LDA run on W3SnS4Se4 (space group Pm) finished: density of states N(E) averaged over approximately E_F ± 0.4 eV = 0.231 states/eV per atom
optPBE-vdW run on AuCu5Sn4Bi2 (space group P3m1) finished: density of states N(E) averaged over approximately E_F ± 0.4 eV = 0.415 states/eV per atom
r2SCAN run on orthorhombic NbRu3Ni2Al4 (space group Amm2), neutral aluminum vacancy (next to 6 Al, 2 Ni and 6 Ru), 40-atom cell finished: density of states N(E) averaged over approximately E_F ± 0.4 eV = 0.415 states/eV per atom
r²SCAN+SOC run on Pt2Cu3 (space group Pm), neutral N interstitial, 30-atom cell finished: density of states N(E) averaged over approximately E_F ± 0.4 eV = 0.519 states/eV per atom
r2SCAN run on cubic Sr3Ni4Ge4 (space group I-43m), neutral germanium antisite on the nickel site, 33-atom cell finished: density of states N(E) averaged over approximately E_F ± 0.4 eV = 0.541 states/eV per atom
MS1 run on Ta3Ni2 (space group I4/mmm), neutral Ta-on-Ni antisite, 25-atom cell finished: density of states N(E) averaged over approximately E_F ± 0.4 eV = 0.837 states/eV per atom
LDA run on TaRuB (space group Pmma), Hf substituting for Ta (11-fold site), 1 in 12 (remark: doubtful: the cells may differ in a second way, such as a distortion that only some of them made, so their differences needn't come from the stated change) finished: density of states N(E) averaged over approximately E_F ± 0.4 eV = 0.467 states/eV per atom
HISS run on monoclinic Hf3Zr2CN4 (space group C2/m), lead substituting for zirconium, 1 in 6 finished: density of states N(E) averaged over approximately E_F ± 0.4 eV = 0.206 states/eV per atom
PBEsol run on tetragonal HfNi2Si2 (space group I4/mmm), lead substituting for nickel, 25% Pb finished: density of states N(E) averaged over approximately E_F ± 0.4 eV = 0.362 states/eV per atom
HSE06 run on WCo2Ga (space group P4/mmm) finished: density of states N(E) averaged over approximately E_F ± 0.4 eV = 0.255 states/eV per atom
HSE06 run on monoclinic Ba3Li2ZnCd3Ga6 (space group C2) finished: density of states N(E) averaged over approximately E_F ± 0.4 eV = 0.451 states/eV per atom
r²SCAN+SOC run on D022 TaPd3, tin substituting for tantalum, 20% Sn finished: density of states N(E) averaged over approximately E_F ± 0.4 eV = 0.388 states/eV per atom
HSE12s run on orthorhombic Zr2NbMoS8 (space group Imm2) finished: density of states N(E) averaged over approximately E_F ± 0.4 eV = 0.169 states/eV per atom
LDA run on tetragonal Au6Si (space group P4/mmm), copper substituting for gold (site 2 of 3), 1 in 24 finished: density of states N(E) averaged over approximately E_F ± 0.4 eV = 0.312 states/eV per atom
HSE12 run on orthorhombic ScPt2 (space group Fddd) finished: density of states N(E) averaged over approximately E_F ± 0.4 eV = 0.253 states/eV per atom
PBEsol run on tetragonal Rh4Ni (space group I4/m), neutral nickel antisite on the rhodium site, 30-atom cell finished: density of states N(E) averaged over approximately E_F ± 0.4 eV = 1.547 states/eV per atom
LDA run on Ru2PtAl3 (space group Cmmm) finished: density of states N(E) averaged over approximately E_F ± 0.4 eV = 0.372 states/eV per atom
r²SCAN+rVV10 run on tetragonal Ba3NiO5 (space group I4/mcm), fluorine substituting for oxygen (next to 6 Ba), 1 in 20 finished: density of states N(E) averaged over approximately E_F ± 0.4 eV = 0.364 states/eV per atom, spin polarization near E_F = -59.59 %, total magnetic moment per cell = 14.99 Bohr magnetons, maximum local spin moment = 1.961 Bohr magnetons
PBEsol run on hexagonal Zr4GaC2P (space group P-6m2), hafnium substituting for zirconium (site 2 of 2), 6.25% Hf finished: density of states N(E) averaged over approximately E_F ± 0.4 eV = 0.429 states/eV per atom
r2SCAN run on Ti4C3Ge MAX phase, indium substituting for germanium, 16.7% In finished: density of states N(E) averaged over approximately E_F ± 0.4 eV = 0.271 states/eV per atom
MS-PBEl run on cubic Co2FeAl (space group Fm-3m), gallium substituting for cobalt, 1 in 16 finished: density of states N(E) averaged over approximately E_F ± 0.4 eV = 0.295 states/eV per atom, spin polarization near E_F = 30.98 %, total magnetic moment per cell = 40.11 Bohr magnetons, maximum local spin moment = 2.853 Bohr magnetons
r2SCAN run on hexagonal HfTa3C2 (space group P6_3/mmc) finished: density of states N(E) averaged over approximately E_F ± 0.4 eV = 0.553 states/eV per atom
HSE06 run on tetragonal Ir2CuZn5 (space group I4/mmm), neutral zinc vacancy (next to 4 Ir and 8 Zn), 32-atom cell finished: density of states N(E) averaged over approximately E_F ± 0.4 eV = 0.261 states/eV per atom
PBEsol run on tetragonal ordered Ir3Sn0.5Ge0.5 (space group I-42m) finished: density of states N(E) averaged over approximately E_F ± 0.4 eV = 0.690 states/eV per atom